DFT results

Within r²SCAN+rVV10, CsLuS2 (P63/mmc) (temp. 300 K) is found to have a force from third-order IFCs as % of that from second-order IFCs at classical thermal displacements of 18, a percentage share of four-phonon interactions in the scattering of heat-conducting phonons of 11 and a coherence contribution to lattice thermal conductivity in percent of 2.
WMoTe2Se2 (P3m1) (at 300 K) was studied in r²SCAN+rVV10, where its force from third-order IFCs as % of that from second-order IFCs at classical thermal displacements equals 13, its percentage share of four-phonon interactions in the scattering of heat-conducting phonons equals 2 and its coherence contribution to lattice thermal conductivity in percent equals 0.00.
Within r2SCAN, SrCdAsH (P63mc) (temp. 300 K) is found to have a force from third-order IFCs as % of that from second-order IFCs at classical thermal displacements of 23, a percentage share of four-phonon interactions in the scattering of heat-conducting phonons of 7 and a coherence contribution to lattice thermal conductivity in percent of 2.
Within r2SCAN, CaP2S6 (C2/c) (temp. 300 K) is found to have a force from third-order IFCs as % of that from second-order IFCs at classical thermal displacements of 17, a percentage share of four-phonon interactions in the scattering of heat-conducting phonons of 15 and a coherence contribution to lattice thermal conductivity in percent of 20.
hcp cobalt (P63/mmc) (temp. 300 K) was studied in r2SCAN, where its force from third-order IFCs as % of that from second-order IFCs at classical thermal displacements equals 17, its percentage share of four-phonon interactions in the scattering of heat-conducting phonons equals 29 and its coherence contribution to lattice thermal conductivity in percent equals 0.00.
CdZn3O4 (P3m1) (temp. 300 K) was studied in r2SCAN, where its force from third-order IFCs as % of that from second-order IFCs at classical thermal displacements equals 22, its percentage share of four-phonon interactions in the scattering of heat-conducting phonons equals 15 and its coherence contribution to lattice thermal conductivity in percent equals 1.
Within r²SCAN+rVV10, ZnInAsSe (R3m) (at 600 K) is found to have a force from third-order IFCs as % of that from second-order IFCs at classical thermal displacements of 28, a percentage share of four-phonon interactions in the scattering of heat-conducting phonons of 27 and a coherence contribution to lattice thermal conductivity in percent of 3.
Within r2SCAN, YScSi2O7 (C2) (temp. 600 K) is found to have a force from third-order IFCs as % of that from second-order IFCs at classical thermal displacements of 18, a percentage share of four-phonon interactions in the scattering of heat-conducting phonons of 14 and a coherence contribution to lattice thermal conductivity in percent of 16.
CaCr2Se4 (P2/m) (temp. 300 K) was studied in r2SCAN, where its force from third-order IFCs as % of that from second-order IFCs at classical thermal displacements equals 17, its percentage share of four-phonon interactions in the scattering of heat-conducting phonons equals 6 and its coherence contribution to lattice thermal conductivity in percent equals 2.
In2SnS (I-42d) (temp. 600 K) was studied in r²SCAN+rVV10, where its force from third-order IFCs as % of that from second-order IFCs at classical thermal displacements equals 30, its percentage share of four-phonon interactions in the scattering of heat-conducting phonons equals 33 and its coherence contribution to lattice thermal conductivity in percent equals 6.
AgInCr4Se8 (F-43m) (temp. 600 K) was studied in r2SCAN, where its force from third-order IFCs as % of that from second-order IFCs at classical thermal displacements equals 25, its percentage share of four-phonon interactions in the scattering of heat-conducting phonons equals 13 and its coherence contribution to lattice thermal conductivity in percent equals 8.
Y2S3 (Pnma) (at 300 K) was studied in r2SCAN, where its force from third-order IFCs as % of that from second-order IFCs at classical thermal displacements equals 15, its percentage share of four-phonon interactions in the scattering of heat-conducting phonons equals 5 and its coherence contribution to lattice thermal conductivity in percent equals 7.
MgNi2O4 (I41/amd) (temp. 600 K) was studied in r²SCAN+U, where its force from third-order IFCs as % of that from second-order IFCs at classical thermal displacements equals 22, its percentage share of four-phonon interactions in the scattering of heat-conducting phonons equals 5 and its coherence contribution to lattice thermal conductivity in percent equals 7.
Within r²SCAN+rVV10, SbPoCl (P63mc) (at 300 K) is found to have a force from third-order IFCs as % of that from second-order IFCs at classical thermal displacements of 19, a percentage share of four-phonon interactions in the scattering of heat-conducting phonons of 12 and a coherence contribution to lattice thermal conductivity in percent of 6.
Within r²SCAN+U, MgMnGe2O6 (C2/c) (temp. 300 K) is found to have a force from third-order IFCs as % of that from second-order IFCs at classical thermal displacements of 15, a percentage share of four-phonon interactions in the scattering of heat-conducting phonons of 4 and a coherence contribution to lattice thermal conductivity in percent of 6.
TiGe2O6 (C2/c) (temp. 300 K) was studied in r2SCAN, where its force from third-order IFCs as % of that from second-order IFCs at classical thermal displacements equals 15, its percentage share of four-phonon interactions in the scattering of heat-conducting phonons equals 29 and its coherence contribution to lattice thermal conductivity in percent equals 14.